At the r²SCAN shifted to the HSE06 gap level, Lu2MoO6 (lutetium molybdenum oxide) (I41/acd, no. 142) shows a refractive index perpendicular to the c axis at 589 nm of 2.21 and an index of refraction along c at a wavelength of 589 nm of 2.31.
According to r²SCAN+rVV10 shifted to the HSE06 gap, Li2GaAlTe4 (lithium gallium aluminum telluride) (I-4, no. 82) has a refractive index perpendicular to the c axis at 589 nm of 2.71 and an index of refraction along c at a wavelength of 589 nm of 2.75.
At the r²SCAN shifted to the HSE06 gap level, La3OS3 (Pnma) shows an a-axis refractive index at 589 nm of 2.09, a n (E ∥ b, λ = 589 nm) of 1.93 and an index of refraction along c at a wavelength of 589 nm of 1.80.
At the r²SCAN+rVV10 shifted to the HSE06 gap level, CsTaH2Cl8 (P-1, no. 2) shows a principal refractive index at 589 nm (38° from a) of 1.86, an index of refraction at 38° to the b-axis for a wavelength of 589 nm of 1.89 and a refractive index n for 589 nm light polarised at 40° to the c axis of 1.94.
According to r²SCAN shifted to the HSE06 gap, CsLi6IrO6 (cesium lithium iridium oxide) (R-3m, no. 166) has a refractive index perpendicular to the c axis at 589 nm of 1.95 and an index of refraction along c at a wavelength of 589 nm of 1.98.
At the r²SCAN+rVV10 shifted to the HSE06 gap level, InAlS2 (C2/m) shows a refractive index (589 nm, nearly ⊥ ab plane) of 2.74, an index of refraction at 3° to the b-axis for a wavelength of 589 nm of 3.00 and a principal refractive index at 589 nm (10° from a) of 3.26.
At the r²SCAN shifted to the HSE06 gap level, BiSb3O9 (P21/m, no. 11) shows a refractive index n for 589 nm light polarised at 17° to the c axis of 2.08, a n (E ∥ b, λ = 589 nm) of 2.13 and a principal refractive index at 589 nm (21° from a) of 2.17.
According to r²SCAN+rVV10 shifted to the HSE06 gap, Na2MnZr2Te6 (C2/m) has a refractive index n for 589 nm light polarised at 33° to the c axis of 3.06, a principal refractive index at 589 nm (16° from a) of 3.58 and a n(589 nm, E nearly ⊥ ac) of 3.83.
According to r²SCAN+rVV10 shifted to the HSE06 gap, C5H8O3S2 (P21/c, no. 14) has a principal refractive index at 589 nm (13° from a) of 1.69, a n (E ∥ b, λ = 589 nm) of 1.76 and a refractive index n for 589 nm light polarised at 24° to the c axis of 1.88.
At the r²SCAN shifted to the HSE06 gap level, TlZnRuF6 (thallium zinc ruthenium fluoride) (Imma, no. 74) shows an a-axis refractive index at 589 nm of 1.68, a n (E ∥ b, λ = 589 nm) of 1.73 and an index of refraction along c at a wavelength of 589 nm of 1.67.
According to r²SCAN shifted to the HSE06 gap, Cs3Tl2PuO6 (cesium thallium plutonium oxide) (C2/m, no. 12) has a refractive index n for 589 nm light polarised at 38° to the c axis of 2.17, a principal refractive index at 589 nm (17° from a) of 2.19 and a n (E ∥ b, λ = 589 nm) of 2.30.
At the r²SCAN+U shifted to the HSE06 gap level, MnPaNpO6 (manganese protactinium neptunium oxide) (C2/c, no. 15) shows a refractive index n for 589 nm light polarised at 17° to the c axis of 1.95, a principal refractive index at 589 nm (12° from a) of 2.17 and a n (E ∥ b, λ = 589 nm) of 2.27.
At the r²SCAN+rVV10 shifted to the HSE06 gap level, Ba2Ca2Sb2O (I4/mmm, no. 139) shows a refractive index perpendicular to the c axis at 589 nm of 3.07 and an index of refraction along c at a wavelength of 589 nm of 3.16.
According to r²SCAN shifted to the HSE06 gap, CaVF7 (calcium vanadium fluoride) (P21/m, no. 11) has a n (E ∥ b, λ = 589 nm) of 1.72, a refractive index at 589 nm for light polarized almost perpendicular to the bc plane of 1.74 and a refractive index n for 589 nm light polarised at 9° to the c axis of 1.78.
According to r²SCAN shifted to the HSE06 gap, Y3AuS6 (yttrium gold sulfide) (P-1, no. 2) has a principal refractive index at 589 nm (34° from a) of 2.55, an index of refraction at 45° to the b-axis for a wavelength of 589 nm of 3.60 and a refractive index at 589 nm in another direction 45° from the b axis of 3.81.
According to r²SCAN shifted to the HSE06 gap, Hf2Pd2GaSb (hafnium palladium gallium antimonide) (I-42d, no. 122) has a refractive index perpendicular to the c axis at 589 nm of 4.74 and an index of refraction along c at a wavelength of 589 nm of 4.99.
According to r²SCAN+rVV10 shifted to the HSE06 gap, Zn2In2S5 (zinc indium sulfide) (P63mc, no. 186) has a refractive index perpendicular to the c axis at 589 nm of 2.78 and an index of refraction along c at a wavelength of 589 nm of 3.05.
At the r²SCAN+rVV10 shifted to the HSE06 gap level, C6H2O2N2Cl2 (P-1) shows a principal refractive index at 589 nm (32° from a) of 1.52, a refractive index n for 589 nm light polarised at 51° to the c axis of 2.12 and a refractive index n for 589 nm light polarised at 39° to the c axis of 2.77.
According to r²SCAN+rVV10 shifted to the HSE06 gap, TlCuPuSe3 (Cmcm) has an a-axis refractive index at 589 nm of 2.88, a n (E ∥ b, λ = 589 nm) of 2.71 and an index of refraction along c at a wavelength of 589 nm of 2.28.
According to r²SCAN+rVV10 shifted to the HSE06 gap, KGeAsSe3 (P21/m, no. 11) has a principal refractive index at 589 nm (35° from a) of 3.22, a n (E ∥ b, λ = 589 nm) of 3.92 and a refractive index n for 589 nm light polarised at 55° to the c axis of 4.31.
According to r²SCAN shifted to the HSE06 gap, Ba4Re2O9(BO3) (Cm, no. 8) has an a-axis refractive index at 589 nm of 2.09, a refractive index n for 589 nm light polarised at 40° to the c axis of 2.24 and an index of refraction at 32° to the b-axis for a wavelength of 589 nm of 2.24.
According to r²SCAN shifted to the HSE06 gap, LiLa4AuO8 (lithium lanthanum gold oxide) (Cmmm, no. 65) has an a-axis refractive index at 589 nm of 2.18, a n (E ∥ b, λ = 589 nm) of 2.02 and an index of refraction along c at a wavelength of 589 nm of 2.18.
According to r²SCAN+rVV10 shifted to the HSE06 gap, Cd2PbSb2 (cadmium lead antimonide) (P-3m1, no. 164) has a refractive index perpendicular to the c axis at 589 nm of 4.94 and an index of refraction along c at a wavelength of 589 nm of 7.18.
At the r²SCAN+rVV10 shifted to the HSE06 gap level, BiRuO5 (bismuth ruthenium oxide) (P1, no. 1) shows a principal refractive index at 589 nm (26° from a) of 2.79, a refractive index n for 589 nm light polarised at 31° to the c axis of 2.58 and an index of refraction at 10° to the b-axis for a wavelength of 589 nm of 3.54.
According to r²SCAN shifted to the HSE06 gap, Cs3LaAc2O6 (cesium lanthanum actinium oxide) (C2/m, no. 12) has a refractive index along c* at a wavelength of 589 nm of 1.89, an a-axis refractive index at 589 nm of 1.95 and a n (E ∥ b, λ = 589 nm) of 1.95.
At the r²SCAN+rVV10 shifted to the HSE06 gap level, Cs2VTe3 (cesium vanadium telluride) (Cmcm, no. 63) shows an a-axis refractive index at 589 nm of 2.54, a n (E ∥ b, λ = 589 nm) of 2.35 and an index of refraction along c at a wavelength of 589 nm of 2.91.
At the r²SCAN+rVV10 shifted to the HSE06 gap level, Ag3BrCl4 (Cc, no. 9) shows a refractive index n at 589 nm for polarisation normal to (100) of 1.35, a n (E ∥ b, λ = 589 nm) of 1.66 and an index of refraction along c at a wavelength of 589 nm of 1.52.
At the r²SCAN shifted to the HSE06 gap level, SrCa2SbN (P4/mmm, no. 123) shows a refractive index perpendicular to the c axis at 589 nm of 3.15 and an index of refraction along c at a wavelength of 589 nm of 3.20.
According to r²SCAN+rVV10 shifted to the HSE06 gap, TlGaZrCl6 (thallium gallium zirconium chloride) (P-31c, no. 163) has a refractive index perpendicular to the c axis at 589 nm of 2.14 and an index of refraction along c at a wavelength of 589 nm of 1.97.
At the r²SCAN+rVV10 shifted to the HSE06 gap level, BiScTe3 (R3m) shows a refractive index perpendicular to the c axis at 589 nm of 5.03 and an index of refraction along c at a wavelength of 589 nm of 5.33.
At the r²SCAN+U+rVV10 shifted to the HSE06 gap level, CsTlMnBr4 (cesium thallium manganese bromide) (P21/m, no. 11) shows a n (E ∥ b, λ = 589 nm) of 1.91, a principal refractive index at 589 nm (36° from a) of 1.95 and a refractive index n for 589 nm light polarised at 12° to the c axis of 1.98.
According to r²SCAN+rVV10 shifted to the HSE06 gap, AgBr2Cl6 (C2/c, no. 15) has a principal refractive index at 589 nm (11° from a) of 2.08, a refractive index n for 589 nm light polarised at 11° to the c axis of 2.19 and a n (E ∥ b, λ = 589 nm) of 2.47.